Computed values

* Cs3GeAsSe5 [P21/c]: r2SCAN+rVV10 b-axis hole mass mh,b 6.6 m₀, hole effective mass at 23° from [10−1] 11 m₀, hole effective mass at 27° from [101] 14 m₀